First-principles data

Crystal & System & Theory & Vertical offset of Cl above the highest atoms of the clean substrate [Å] & Closest chlorine–tantalum contact distance [Å] & Bader charge on Cl [e] \\
\hline
atomic Cl on the Ta(110) surface & 1.6 Cl atoms/nm², most stable site & rev-vdW-DF2 & 1.86 & 2.56 & -0.70 \\